DFT results

DFT (r2SCAN) gives hexagonal SrRh6Sn3Bi (space group P-6m2) a density ρ of 10.11 g/cm3, an average nearest-neighbor distance ⟨dNN⟩ of 2.716 Å, an a-axis length of 7.650 Å, a lattice parameter c of 4.117 Å and a mean distance between the bismuth site and the 9 closest atoms of 2.699 Å.
rev-vdW-DF2 predicts that orthorhombic Pb3CdSe4 (space group Amm2) (at 1 GPa) has a calculated smallest direct gap of 0.644 eV.
DFT (r2SCAN) gives BaAs2O6 (space group C2/c) (-1.5% uniaxial strain along [001]) a direction-averaged hole mass mh (harmonic mean) of 2.028 m_e, a strain energy Es of 1.493 meV atom⁻¹ and a uniaxial stress σ (positive in tension) of -2.059 GPa.
CHGNet 0.3.0 (machine-learned potential) predicts that monoclinic Ag3Cd2AsO6 (space group C2/m) has a volume of 15 A^3/atom.
DFT (r2SCAN) predicts that trigonal In8N3As4Sb (space group P3m1) has a volume of 24 A^3/atom.
DFT (PBEsol) gives tetragonal AgSc2AsSe2 (space group I-4m2) (remark: without LO-TO splitting) a highest Γ-point phonon frequency of 269 cm^-1.
DFT (LDA) predicts that cubic HfCu4Zn (space group F-43m) (-0.5% axial strain in the [110] direction) has a density of electronic states g(E) within roughly 0.2 eV on either side of the Fermi level of 0.196 states/eV per atom.
AM05 predicts that In5N2PAs2 (space group Imm2) (remark: doubtful: it includes the strain energy of another functional's geometry) has a ΔEf of 0.0 eV atom⁻¹.
r2SCAN+rVV10 predicts that trigonal Rh7Ni2 (space group P-31m) has a ΔEf of 0.0 eV atom⁻¹.
DFT (PBEsol) predicts that Cs4RbKP2 (space group P-6m2) has a volume of 41 A^3/atom.
hybrid DFT (HSE06) gives Gd2S3-type Sc2O3 (space group Pnma) a calculated band gap of 4.0 eV. In the lab, Sc2O3 (bixbyite, Ia-3) shows a band gap of 6.3 eV.
hybrid DFT (HSE06) predicts that BaSr3SeTe3 (space group Amm2) (+2% biaxial strain in the (010) plane, other dimensions held) has a calculated smallest direct gap of 2.554 eV, a direction-averaged hole mass mh (harmonic mean) of 0.431 m_e, a strain energy Es of 7.927 meV atom⁻¹ and a mean biaxial stress (tension positive) of 1.634 GPa.